Computed values

compound  symmetry  functional  volume-specific absorption cross-section σ_abs/V of a small sphere in H₂O (400–700 nm) [μm²/μm³]  volume-specific absorption cross-section σ_abs/V of a small sphere in H₂O (700–1350 nm) [μm²/μm³]
Ga5Ge  Cmmm, no. 65  r²SCAN  2.4  0.79
AgTi2N  R-3m, no. 166  r²SCAN  18  6.6
Ti8C4O3N  R-3m, no. 166  r²SCAN  27  6.3
ordered CaGa0.5Al3.5  P4mm, no. 99  r²SCAN  8.2  4.8
ZnV  Cmme, no. 67  r²SCAN  9.1  4.8
Sn3Pd2La3  Cmcm, no. 63  r²SCAN  16  5.7
Ga4AgRh5  P4/mmm, no. 123  r²SCAN  16  6.0
Er5Sb3  Pnma  r²SCAN+rVV10  16  7.8
CuAl2-type RhZr2  -  r²SCAN  14  4.5
FeCaSi3  I4mm, no. 107  r²SCAN  17  5.0
LaBa2TeO6  I4/m, no. 87  r²SCAN  1.1  0.83
Sc2TiTaN4  P2/m  r²SCAN  46  3.4
SnRh2Mg  Fm-3m, no. 225  r²SCAN  18  7.4
Al5CuNiBa  Imm2, no. 44  r²SCAN  13  5.8
NiSr3  Cmcm, no. 63  r²SCAN+rVV10  38  7.3
Al2RhMg3Y3  P-62m, no. 189  r²SCAN  23  5.9
Al4AgPt3La2  P-4m2, no. 115  r²SCAN  27  5.2
In2Pt3Pd3  Pmmm, no. 47  r²SCAN  14  4.2
Sc4GeC2S  P-6m2, no. 187  r²SCAN  17  4.1
Cu4CaAs2  R-3m, no. 166  r²SCAN  14  2.6
VIr5  Cmmm  r²SCAN  6.8  2.2
ordered Sr0.5Ca0.5AuSb  P-3m1, no. 164  r²SCAN+rVV10  13  2.1
InAuNb4C2  P-6m2, no. 187  r²SCAN  12  4.3
Sn2Mg4La  P42/mnm, no. 136  r²SCAN  15  5.3
GaIr2Sc  Fm-3m, no. 225  r²SCAN  14  3.3
Pt2Fe3  I4/mmm, no. 139  r²SCAN  13  4.8
SnHf4PN2  P-6m2, no. 187  r²SCAN  14  5.2
Pt6CrW  P4/mmm, no. 123  r²SCAN  8.8  3.2
ordered YGa1.5Al0.5  Fmmm, no. 69  r²SCAN  13  6.8
Pd2HfSc  Fm-3m, no. 225  r²SCAN  31  6.3
Zn4LaCa  F-43m, no. 216  r²SCAN  19  2.5
Sc4C2TeS  P-6m2  r²SCAN  12  7.5